DFT results

[r2SCAN+U] trigonal CoF6MgZn [P-31c], (10-12) facet, terminated by 2 F over 2 F and ZnCo, from the bulk band edges: CBM depth below vacuum = 3.67 eV
[HSE06] orthorhombic F4Pd [Fdd2], (010) facet, terminated by half a plane of F over half a plane of F and Pd, from the bulk band edges (remark: The electron affinity lies outside the usual range, so it may be wrong): CBM depth below vacuum = 9.80 eV
[r2SCAN] triclinic Mg4N4Ti [P-1], (001) facet, terminated by half a plane of Mg over N, from the bulk band edges: CBM depth below vacuum = 2.03 eV
[r2SCAN+rVV10] SbSiSe3 [R-3], (10-14) surface, ending in Se over Se, Sb and Si, from the bulk band edges: CBM depth below vacuum = 4.35 eV
[HSE06] monoclinic Ge3Mg2O8 [C2/m], (110) facet, terminated by O over O and Mg, from the bulk band edges: CBM depth below vacuum = 3.51 eV
[r2SCAN+U] monoclinic Fe2O9Sr3W [C2/m], (100) facet, terminated by O over O, from the bulk band edges: CBM depth below vacuum = 3.80 eV
[HSE06] triclinic C9H9ClCuN5 [P-1], (011) facet, terminated by H over H and CH, from the bulk band edges: CBM depth below vacuum = 2.71 eV
[HSE06] AgZnF3 [Pm-3m], (210) surface, ending in AgF over ZnF2, from the bulk band edges: CBM depth below vacuum = 4.56 eV
[HSE06] triclinic B2CuO16S4 [P-1], (110) facet, terminated by O over O, SO (out of SO2), O (out of SO2), O, B, S and 2 O, from the bulk band edges: CBM depth below vacuum = 6.51 eV
[r2SCAN] orthorhombic N3ScY2 [Immm], (101) facet, terminated by YN over ScN, from the bulk band edges: CBM depth below vacuum = 2.78 eV
[HSE06] triclinic K2Mo2O7 [P-1], (001) facet, terminated by O over K, from the bulk band edges: CBM depth below vacuum = 2.59 eV
[HSE06] tetragonal Ba2HfS4 [I4/mmm], (001) facet, terminated by S over Ba, from the bulk band edges: CBM depth below vacuum = 3.30 eV
[HSE06] bonaccordite (BFeNi2O5), (001) facet, terminated by half a plane of Ni3O4 over NiFe2O6B2, from the bulk band edges: CBM depth below vacuum = 3.76 eV
[r2SCAN+rVV10] BaTe2F10 [C2/c], (20-1) surface, ending in 2 F over F, from the bulk band edges: CBM depth below vacuum = 2.70 eV
[HSE06] monoclinic C2H4LiO5P [P2_1/c], (021) facet, terminated by half a plane of H over LiO, from the bulk band edges: CBM depth below vacuum = 1.07 eV
[r2SCAN+rVV10] diaboleite (Cl2CuH4O4Pb2), (102) facet, terminated by 2 H over Cl, from the bulk band edges: CBM depth below vacuum = 4.10 eV
[r2SCAN] Bi13O20 [I23], (100) surface, ending in 2 O over 4 Bi, from the bulk band edges: CBM depth below vacuum = 4.22 eV
[HSE06] tetragonal Al2AuCuTe4 [I-4], (101) facet, terminated by Te over Al, from the bulk band edges: CBM depth below vacuum = 3.80 eV
[HSE06] triclinic BaO12Sc2Se4 [P-1], (001) facet, terminated by half a plane of BaSc over 2 O, from the bulk band edges: CBM depth below vacuum = 0.85 eV
[HSE06] Ag2NiGaF7 [Imma], (001) surface, ending in 4 F over Ag2Ga2, from the bulk band edges: CBM depth below vacuum = 3.79 eV
[HSE06] FeNF2 [C2/m], (100) surface, ending in N over N, from the bulk band edges: CBM depth below vacuum = 2.54 eV
[r2SCAN+rVV10] orthorhombic BaCuLaSe3 [Pnma], (101) facet, terminated by Cu over half a plane of Se and Se, from the bulk band edges: CBM depth below vacuum = 4.03 eV
[HSE06] tetragonal BaLa2MnS5 [I4/mcm], (101) facet, terminated by S over BaMn, from the bulk band edges: CBM depth below vacuum = 2.64 eV
[HSE06] orthorhombic BeTe2Zn [Pmn2_1], (100) facet, terminated by BeTe2Zn over BeTe2Zn, from the bulk band edges: CBM depth below vacuum = 2.92 eV